Calculated properties

With PBE0-D3(BJ)//ωB97X-D3(BJ), we obtain for gaseous Zr(vinyl)Cl3 (name: trichloro(vinyl)zirconium) (remark: not checked against measurements) a VIE of 10.30 eV, an adiabatic IP of 9.26 eV, an E(neutral) − E(anion) with both at the neutral equilibrium geometry of 0.75 eV, an adiabatic electron affinity (AEA) of 1.36 eV and an E(neutral) − E(anion) at the anion's equilibrium geometry of 1.77 eV.
Calculations on gaseous CMe2 (name: dimethylcarbon) with PBE0-D3(BJ)//ωB97X-D3(BJ) (remark: not checked against measurements; a ground state's spin is unsure) yield a VIE of 8.09 eV and an adiabatic IP of 7.29 eV.
With ωB97M-V//ωB97X-D3(BJ), we obtain for gaseous V(OH)4 (name: tetrahydroxovanadium) (remark: not checked against measurements; unsure, as CCSD(T) disagrees) a VIE of 8.87 eV.
Calculations on gaseous RhH(CO)2 (name: dicarbonylhydridorhodium) with CCSD(T)//ωB97X-D3(BJ) (remark: not checked against measurements) yield a VIE of 8.30 eV, an adiabatic IP of 8.09 eV, an E(neutral) − E(anion) with both at the neutral equilibrium geometry of 0.91 eV, an adiabatic electron affinity (AEA) of 1.27 eV and an E(neutral) − E(anion) at the anion's equilibrium geometry of 1.90 eV.
With ωB97M-V//ωB97X-D3(BJ), we obtain for gaseous CH2(SiCl3)2 (name: bis(trichlorosilyl)methane) a VIE of 11.37 eV, an adiabatic IP of 10.60 eV and an adiabatic electron affinity (AEA) of 0.64 eV.
Calculations on gaseous HfF4(py) (name: tetrafluoro(pyridine)hafnium) with B2GP-PLYP-D3(BJ)//ωB97X-D3(BJ) (remark: not checked against measurements) yield a VIE of 10.73 eV, an AIE (cation is a loosely bound fragment complex) of 10.09 eV, an E(neutral) − E(anion) with both at the neutral equilibrium geometry of 0.31 eV, an adiabatic electron affinity (AEA) of 0.94 eV and an E(neutral) − E(anion) at the anion's equilibrium geometry of 1.54 eV.
Calculations on gaseous Mo(iPrCp)H (name: hydrido(isopropylcyclopentadienyl)molybdenum) with r2SCAN-D4//ωB97X-D3(BJ) (remark: not checked against measurements; a ground state's spin is unsure) yield a VIE of 6.29 eV, an adiabatic IP of 6.00 eV, an E(neutral) − E(anion) with both at the neutral equilibrium geometry of 0.49 eV, an adiabatic electron affinity (AEA) of 0.97 eV and an E(neutral) − E(anion) at the anion's equilibrium geometry of 1.17 eV.
With B2GP-PLYP-D3(BJ)//ωB97X-D3(BJ), we obtain for gaseous CoBr2 (name: cobalt dibromide) (remark: not checked against measurements) a VIE of 10.08 eV, an E(neutral) − E(anion) with both at the neutral equilibrium geometry of 2.86 eV, an adiabatic electron affinity (AEA) of 2.91 eV and an E(neutral) − E(anion) at the anion's equilibrium geometry of 2.99 eV.
With r2SCAN-D4//ωB97X-D3(BJ), we obtain for gaseous AlMe(OMe)2 (name: dimethoxo(methyl)aluminium) (remark: not checked against measurements) a VIE of 9.32 eV and an adiabatic IP of 9.18 eV.
With CCSD(T)//ωB97X-D3(BJ), we obtain for gaseous ReO(OH) (name: hydroxooxorhenium) (remark: not checked against measurements) a VIE of 8.40 eV, an adiabatic IP of 8.39 eV, an E(neutral) − E(anion) with both at the neutral equilibrium geometry of 1.51 eV, an adiabatic electron affinity (AEA) of 1.80 eV and an E(neutral) − E(anion) at the anion's equilibrium geometry of 1.98 eV.
Calculations on gaseous Ru(CO) (name: carbonylruthenium) with ωB97M-V//ωB97X-D3(BJ) (remark: not checked against measurements) yield a VIE of 7.68 eV, an adiabatic IP of 7.40 eV and an E(neutral) − E(anion) at the anion's equilibrium geometry of 1.02 eV.
Calculations on gaseous SiCl3(NCO) (name: trichloro(isocyanato)silane) with r2SCAN-D4//ωB97X-D3(BJ) (remark: not checked against measurements) yield a VIE of 10.86 eV, an adiabatic IP of 10.80 eV, an adiabatic electron affinity (AEA) of 0.86 eV and an E(neutral) − E(anion) at the anion's equilibrium geometry of 2.97 eV.
Calculations on gaseous Sn(NEtMe)2 (name: bis(ethylmethylamido)tin) with B2GP-PLYP-D3(BJ)//ωB97X-D3(BJ) (remark: not checked against measurements; spin-contaminated) yield a VIE of 7.39 eV.
With r2SCAN-D4//ωB97X-D3(BJ), we obtain for gaseous NiOF (name: fluorooxonickel) (remark: not checked against measurements; the double hybrid and the other functionals disagree) a VIE of 11.76 eV.
Calculations on gaseous W(CO)2(NO) (name: dicarbonyl(nitrosyl)tungsten) with PBE0-D3(BJ)//ωB97X-D3(BJ) (remark: not checked against measurements) yield a VIE of 7.37 eV, an adiabatic IP of 6.98 eV and an E(neutral) − E(anion) with both at the neutral equilibrium geometry of 1.79 eV.
Calculations on gaseous Ge2H4 (name: digermene) with PBE0-D3(BJ)//ωB97X-D3(BJ) yield a VIE of 8.07 eV.
Calculations on gaseous WI (name: tungsten monoiodide) with ωB97M-V//ωB97X-D3(BJ) (remark: not checked against measurements; includes a large, rough spin-orbit shift) yield a VIE of 7.71 eV and an adiabatic IP of 7.64 eV.
Calculations on gaseous Al(PH3) (name: (phosphine)aluminium) with B2GP-PLYP-D3(BJ)//ωB97X-D3(BJ) (remark: not checked against measurements) yield a VIE of 5.49 eV, an adiabatic IP of 5.30 eV, an E(neutral) − E(anion) with both at the neutral equilibrium geometry of 0.21 eV, an adiabatic electron affinity (AEA) of 0.35 eV and an E(neutral) − E(anion) at the anion's equilibrium geometry of 0.47 eV.
With PBE0-D3(BJ)//ωB97X-D3(BJ), we obtain for gaseous SbMe2(NHMe) (name: dimethyl(methylamido)antimony) (remark: not checked against measurements) a VIE of 8.14 eV and an adiabatic IP of 7.38 eV.
With r2SCAN-D4//ωB97X-D3(BJ), we obtain for gaseous SiFCl2Br (name: bromodichlorofluorosilane) (remark: this method's mean absolute error is over its lab check's limit) a VIE of 10.96 eV.
Calculations on gaseous Ti(GeH3)Cl3 (name: trichloro(germyl)titanium) with ωB97M-V//ωB97X-D3(BJ) (remark: not checked against measurements) yield a VIE of 9.65 eV, an IE_ad (rearranged cation structure) of 7.90 eV, an E(neutral) − E(anion) with both at the neutral equilibrium geometry of 2.31 eV, an adiabatic electron affinity (AEA) of 2.93 eV and an E(neutral) − E(anion) at the anion's equilibrium geometry of 3.34 eV.
Calculations on gaseous SiMe3(OAc) (name: (acetato)trimethylsilane) with PBE0-D3(BJ)//ωB97X-D3(BJ) (remark: not checked against measurements) yield a VIE of 9.78 eV and an adiabatic IP of 8.82 eV.
Calculations on gaseous IrMe (name: methyliridium) with r2SCAN-D4//ωB97X-D3(BJ) (remark: not checked against measurements) yield a VIE of 8.32 eV, an adiabatic IP of 8.30 eV, an E(neutral) − E(anion) with both at the neutral equilibrium geometry of 1.04 eV, an adiabatic electron affinity (AEA) of 1.10 eV and an E(neutral) − E(anion) at the anion's equilibrium geometry of 1.09 eV.
With r2SCAN-D4//ωB97X-D3(BJ), we obtain for gaseous SbH2(NEtMe) (name: (ethylmethylamido)dihydridoantimony) (remark: not checked against measurements) a VIE of 7.90 eV.